First-principles data

ordered Ba₀.₂₅Sr₀.₇₅Se₀.₂₅Te₀.₇₅ (space group Amm2, no. 38) by r2SCAN => mean interatomic distance between strontium and its 6 nearest neighbouring atoms 3.331 Å